Simulation summary

formula & symmetry & system & theory & remark & result \\
\hline
MgMo2Rh3 & P4/mmm & - & HSE06 & - & DOS near EF (about ±0.2 eV) 0.467 states/eV per atom \\
PdNiSn & P4/nmm & - & BEEF-vdW & - & DOS near EF (about ±0.2 eV) 0.284 states/eV per atom \\
MgCd3 & Pm-3m & on the lattice of MgIn3 & r2SCAN & - & DOS near EF (about ±0.2 eV) 0.401 states/eV per atom; Fermi-surface average of vF 12.76 10⁵ m/s \\
rhombohedral Bi & R-3m & -1.5% uniaxial strain along [1-100] & HSE06 & - & DOS near EF (about ±0.2 eV) 0.049 states/eV per atom; elastic strain energy 1.395 meV/atom; σ (uniaxial, tension positive) -0.804 GPa \\
SrHfCu4Al2 & P-6m2 & - & rVV10 & - & DOS near EF (about ±0.2 eV) 0.475 states/eV per atom \\
PdIn & P63/mmc & - & LDA & - & DOS near EF (about ±0.2 eV) 0.359 states/eV per atom; Fermi-surface average of vF 8.768 10⁵ m/s \\
MgY2Ag & Fm-3m & - & HSE06 & - & DOS near EF (about ±0.2 eV) 0.747 states/eV per atom; Fermi-surface average of vF 4.395 10⁵ m/s; Hill shear modulus 25.53 GPa; polycrystalline Young's modulus (Hill) 65.84 GPa; C11 73.12 GPa; C12 41.67 GPa \\
NbMo5PtIr & Pmm2 & - & AM05 & - & DOS near EF (about ±0.2 eV) 1.201 states/eV per atom \\
BaCu4As2 & Cmmm & +2.4% biaxial strain in the (100) plane & PBEsol & - & DOS near EF (about ±0.2 eV) 0.381 states/eV per atom; mean in-plane stress σ∥ (positive = tensile) 3.160 GPa \\
LaEr2In3 & P4/mmm & - & LDA & - & DOS near EF (about ±0.2 eV) 3.760 states/eV per atom; spin polarization P close to the Fermi level -82.24 %; largest local spin magnetic moment μ_spin 2.375 Bohr magnetons \\
LaAgSi2 & Cmcm & - & PBEsol & - & DOS near EF (about ±0.2 eV) 0.271 states/eV per atom \\
CaIn2Sn2 & P-3m1 & - & PBEsol & - & DOS near EF (about ±0.2 eV) 0.275 states/eV per atom; polarization-averaged intraband plasma energy 3.571 eV; ωp (basal plane) 3.939 eV; Drude plasma frequency for light polarized along c 2.687 eV; direction-averaged resistivity scaling figure of merit (ρ0λ) 28.67 10⁻¹⁶ Ω m²; basal-plane ρλ 24.10 10⁻¹⁶ Ω m² \\
Nb2GaAl3 & R-3m & at 3 GPa & r2SCAN & - & DOS near EF (about ±0.2 eV) 0.531 states/eV per atom \\
PbZn2SeTe2 & P3m1 & - & HSE06 & - & DOS near EF (about ±0.2 eV) 0.076 states/eV per atom \\
Y4O & Pm-3m & on the lattice of La4O & OFR2 & - & DOS near EF (about ±0.2 eV) 1.597 states/eV per atom \\
Mg3ZnGa2Al3 & P-62m & - & r²SCAN+SOC & - & DOS near EF (about ±0.2 eV) 0.279 states/eV per atom \\
Cr6PdPtN2 & Fm-3m & +4.5% shear strain between [001] and [110] & r2SCAN & doubtful: two programs disagree under PBEsol & DOS near EF (about ±0.2 eV) 0.764 states/eV per atom; largest local spin magnetic moment μ_spin 1.629 Bohr magnetons; elastic strain energy -63.91 meV/atom \\
Hf2PdSi2 & Immm & at 3 GPa & LDA & - & DOS near EF (about ±0.2 eV) 0.526 states/eV per atom \\
HfNi2Si2 & I4/mmm & - & TM & - & DOS near EF (about ±0.2 eV) 0.541 states/eV per atom \\
MgZr3N & Pmmm & - & MN15-L & - & DOS near EF (about ±0.2 eV) 0.540 states/eV per atom \\
NbTa2W3 & Cmm2 & - & PBEsol & - & DOS near EF (about ±0.2 eV) 0.719 states/eV per atom; Hill shear modulus 93.95 GPa; polycrystalline Young's modulus (Hill) 250.7 GPa; polarization-averaged intraband plasma energy 6.818 eV; direction-averaged resistivity scaling figure of merit (ρ0λ) 7.325 10⁻¹⁶ Ω m²; polycrystalline Poisson's ratio ν (Hill average) 0.334 \\
Ta2RuRh & Fm-3m & - & SCAN & - & DOS near EF (about ±0.2 eV) 1.354 states/eV per atom; Fermi-surface average of vF 3.392 10⁵ m/s \\
MoP & P-6m2 & - & optB88-vdW & - & DOS near EF (about ±0.2 eV) 0.421 states/eV per atom; Fermi-surface average of vF 5.815 10⁵ m/s; polarization-averaged intraband plasma energy 5.287 eV; ωp (basal plane) 4.997 eV; Drude plasma frequency for light polarized along c 5.823 eV; direction-averaged resistivity scaling figure of merit (ρ0λ) 11.41 10⁻¹⁶ Ω m² \\
Ta4Mo5 & P-3m1 & - & PBEsol & - & DOS near EF (about ±0.2 eV) 0.547 states/eV per atom \\
Y2Si3 & Fdd2 & on the lattice of Sc2Si3 & vdW-DF-cx & - & DOS near EF (about ±0.2 eV) 0.340 states/eV per atom \\
TiCo2Al2 & I4/mmm & at 2 GPa & PBEsol & - & DOS near EF (about ±0.2 eV) 0.832 states/eV per atom; spin polarization P close to the Fermi level -17.94 %; largest local spin magnetic moment μ_spin 1.304 Bohr magnetons \\
AlAgCu2 & P4mm & - & HSE12s+SOC & - & DOS near EF (about ±0.2 eV) 0.214 states/eV per atom; Fermi-surface average of vF 12.52 10⁵ m/s \\
ScTi2PtN & I4/mcm & - & MS0 & doubtful: the average over energy may be far from the value at the Fermi level itself, and can even change the other way & DOS near EF (about ±0.2 eV) 0.363 states/eV per atom \\
TaV2SiC4 & P3m1 & - & r²SCAN+SOC & - & DOS near EF (about ±0.2 eV) 0.577 states/eV per atom \\
ZrRuZn2 & P4/mmm & - & LDA+SOC & - & DOS near EF (about ±0.2 eV) 0.604 states/eV per atom; Fermi-surface average of vF 4.665 10⁵ m/s \\
Co2HfSi2 & I4/mmm & - & AM05 & - & DOS near EF (about ±0.2 eV) 0.508 states/eV per atom \\
CaCo2Si2 & I4/mmm & +2% uniaxial strain along [110] & LDA & - & DOS near EF (about ±0.2 eV) 0.510 states/eV per atom \\